{"compound": "MoSSe", "system": "atomically thin sheet", "method": "HSE06@PBE", "remark": "doubtful", "ionization potential [eV]": 5.4}
{"compound": "Cd3ZnBr8", "system": "atomically thin sheet", "method": "AM05", "ionization potential [eV]": 6.9}
{"compound": "HfZrSe4", "system": "atomically thin sheet, +1% in-plane biaxial strain", "method": "PBE", "ionization potential [eV]": 5.6}
{"compound": "InGaTe2", "system": "sheet", "method": "PBEsol", "remark": "doubtful", "ionization potential [eV]": 5.4}
{"compound": "Ga3As3H2", "system": "sheet, on the lattice of Ga3P3H2", "method": "PBE", "remark": "doubtful", "ionization potential [eV]": 3.2}
{"compound": "WSSe", "system": "atomically thin sheet", "method": "r²SCAN", "remark": "doubtful", "ionization potential [eV]": 5.2}
{"compound": "BiInSb2Te6", "system": "atomically thin sheet, -1.2% in-plane biaxial strain", "method": "PBE+D3(BJ)", "remark": "doubtful", "ionization potential [eV]": 4.8}
{"compound": "ZrS2", "system": "atomically thin sheet", "method": "PBEsol", "ionization potential [eV]": 6.9}
{"compound": "InGaSSe", "system": "atomically thin sheet, +1.5% in-plane biaxial strain", "method": "PBEsol", "ionization potential [eV]": 5.9}
{"compound": "Ge2SSe", "system": "atomically thin sheet", "method": "PBE", "ionization potential [eV]": 4.4}
{"compound": "SnSSe", "system": "sheet", "method": "vdW-DF2", "remark": "doubtful", "ionization potential [eV]": 6.9}
{"compound": "SnMgO2", "system": "atomically thin sheet, uniaxial Δa/a0 = +1.5%, with a the shortest lattice vector", "method": "HSEsol", "remark": "doubtful", "ionization potential [eV]": 4.4}
{"compound": "InS", "system": "atomically thin sheet", "method": "PBE0@PBE", "ionization potential [eV]": 7.2}
{"compound": "LiGaSSe", "system": "sheet, on the lattice of InGaSSe", "method": "HSE06", "remark": "doubtful", "ionization potential [eV]": 6.3}
{"compound": "Pb3ICl5", "system": "atomically thin sheet", "method": "RPBE", "remark": "doubtful", "ionization potential [eV]": 6.9}
{"compound": "TiSeTe", "system": "atomically thin sheet, with the lattice vectors of HfSeTe", "method": "r²SCAN", "ionization potential [eV]": 5.1}
{"compound": "GeSSe", "system": "atomically thin sheet, +3% in-plane biaxial strain", "method": "LDA", "remark": "doubtful", "ionization potential [eV]": 6.4}
{"compound": "SnBi2Te4", "system": "sheet", "method": "MS2", "ionization potential [eV]": 5.1}
{"compound": "InGaSe2", "system": "sheet, -0.75% biaxial strain in its plane", "method": "PBE", "remark": "doubtful", "ionization potential [eV]": 6.0}
{"compound": "ZrSn3S8", "system": "atomically thin sheet, +2.4% in-plane biaxial strain", "method": "rSCAN", "ionization potential [eV]": 7.2}
{"compound": "As2Te3", "system": "atomically thin sheet", "method": "PBE+D3", "ionization potential [eV]": 4.8}
{"compound": "In8Te4Se3S", "system": "atomically thin sheet, +3% in-plane biaxial strain", "method": "PBE", "remark": "doubtful", "ionization potential [eV]": 5.4}
{"compound": "Nb2MoWS8", "system": "atomically thin sheet, -0.5% in-plane biaxial strain", "method": "LDA", "ionization potential [eV]": 6.2}
{"compound": "SnTe", "system": "atomically thin sheet", "method": "HSE06@PBE", "ionization potential [eV]": 3.9}
{"compound": "SnGeSSe", "system": "sheet, +2% uniaxial strain along a shortest lattice vector", "method": "PBEsol", "ionization potential [eV]": 4.8}
{"compound": "GaTe", "system": "atomically thin sheet, +2% in-plane biaxial strain", "method": "PBE", "ionization potential [eV]": 5.2}
{"compound": "WTe2", "system": "atomically thin sheet, +1% in-plane biaxial strain", "method": "WC", "ionization potential [eV]": 4.9}
{"compound": "HgBiSe2S", "system": "atomically thin sheet", "method": "HSE06@PBE", "ionization potential [eV]": 5.6}
{"compound": "SnSe", "system": "atomically thin sheet", "method": "r²SCAN", "ionization potential [eV]": 4.3}
{"compound": "Sc2Pb2S5", "system": "atomically thin sheet", "method": "WC", "ionization potential [eV]": 6.2}
{"compound": "PbO", "system": "sheet, -2% biaxial strain in its plane", "method": "LDA", "ionization potential [eV]": 5.2}
{"compound": "ZrSe3", "system": "sheet, -0.8% biaxial strain in its plane", "method": "PBE", "ionization potential [eV]": 5.2}